DFT results

GFN1-xTB (tight binding) run on SnSi₃Ge₄ [Amm2], +2.4% axial strain along [010] at fixed cross-section finished: total energy per atom referenced to zero strain = 5.020 meV/atom, stress along the uniaxial loading direction (positive for tension) = 2.707 GPa
r²SCAN run on CuAu-I ordered GaInAs2 [P-4m2], +1% biaxial strain in the (001) plane finished: total energy per atom referenced to zero strain = 1.723 meV/atom, mean in-plane stress (negative in compression) = 0.981 GPa
revPBE run on AgInPCl [P3m1], (101̄0) in-plane biaxial strain of +4.5% finished: total energy per atom referenced to zero strain = 21.50 meV/atom, mean in-plane stress (negative in compression) = 2.330 GPa
PET-OMat-S (machine-learned potential) run on TiNbTa2Si8 [C222], -2.4% biaxial strain in the (010) plane finished: total energy per atom referenced to zero strain = 24.54 meV/atom, mean in-plane stress (negative in compression) = -11.65 GPa
MACE-MPA-0 (machine-learned potential) run on LaGdCuO4 [I4mm], +1.5% biaxial strain in the (001) plane finished: total energy per atom referenced to zero strain = 6.136 meV/atom, mean in-plane stress (negative in compression) = 4.690 GPa
PBE run on ScLuO₃ [P3m1], (0001) in-plane biaxial strain of +2.4% finished: total energy per atom referenced to zero strain = 11.65 meV/atom, mean in-plane stress (negative in compression) = 6.152 GPa
GFN1-xTB (tight binding) run on Sn₅Ge₃ [P4̄3m], +2.4% biaxial strain parallel to (001), zero out-of-plane strain finished: total energy per atom referenced to zero strain = 13.87 meV/atom, mean in-plane stress (negative in compression) = 2.961 GPa
PET-OMat-S+D3(BJ) (machine-learned potential) run on In₂Al₂BAs₅ [Cm], (001) in-plane biaxial strain of -3% finished: total energy per atom referenced to zero strain = 14.92 meV/atom, mean in-plane stress (negative in compression) = -3.617 GPa